Calculated properties

With r2SCAN meta-GGA, we obtain for α-cristobalite-like CO2 [P4_12_12] an energy of formation of -0.91 eV per atom.
Calculations on A15 Ta3Sn with GGA-PBEsol yield an energy of formation of -0.08 eV per atom.